DFT results

## cyclo[C(CHCH)CHCHCHCH]* + O* → cyclo[C(CHC)CHCHCHCH]* + OH* on Ru(0001)
RPBE//rev-vdW-DF2 results
remark: not checked against measurements
reaction energy (each species adsorbed separately): 0.46 eV